Task: estimate the PBEsol on rescaled r²SCAN geometries result for a freestanding 3.03 nm thick membrane with (110) surface orientation, made of Cu [No. 225] (24 atomic layers, 300 K, current along [001]) (remark: not checked against measurements).
Answer: ballistic conductance per width (Fermi level shifted by -0.2 eV) 33.4 G₀/nm, ballistic conductance per width (Fermi level shifted by -0.1 eV) 34.6 G₀/nm, ballistic conductance per width (Fermi level shifted by +0.1 eV) 37.2 G₀/nm and ballistic conductance per width (Fermi level shifted by +0.2 eV) 38.4 G₀/nm

Q: What does PBEsol on rescaled r²SCAN geometries give for a free-standing 1.03 nm thick (110) film of PtAl [P213] (18 atomic layers, both faces Al-terminated and cut 0.65 Å above the next Al/Pt layer, 300 K, current along [1-10]) (remark: not checked against measurements)?
A: The ballistic conductance per width (Fermi level shifted by -0.2 eV) is 6.00 G₀/nm, the ballistic conductance per width (Fermi level shifted by -0.1 eV) is 5.77 G₀/nm, the ballistic conductance per width (Fermi level shifted by +0.1 eV) is 5.02 G₀/nm and the ballistic conductance per width (Fermi level shifted by +0.2 eV) is 4.90 G₀/nm.

Q: What does r²SCAN give for a freestanding 0.64 nm thick membrane with (110) surface orientation, made of IrAl intermetallic [No. 221] (3 atomic layers, 300 K, current along [1-10]) (remark: not checked against measurements)?
A: The ballistic conductance per width is 6.94 G₀/nm, the ballistic conductance per cross-sectional area is 0.847 ×10¹⁵ S/m², the ratio to the bulk's ballistic conductance per area is 2.77 and the ratio to the bulk's conductivity (at the same constant relaxation time) is 2.14.

Q: What does r²SCAN give for a freestanding 0.27 nm thick membrane with (11-20) surface orientation, made of Ru [No. 194] (2 atomic layers, 300 K, current along [1-100]) (remark: not checked against measurements; magnetic here, unlike the bulk, perhaps spuriously; functionals differ widely on its moments)?
A: The ballistic conductance per width is 3.76 G₀/nm, the ballistic conductance per cross-sectional area is 1.07 ×10¹⁵ S/m², the ratio to the bulk's ballistic conductance per area is 0.764, the ratio to the bulk's conductivity (at the same constant relaxation time) is 0.358 and the share of the ballistic conductance in the majority spin channel is 33 %.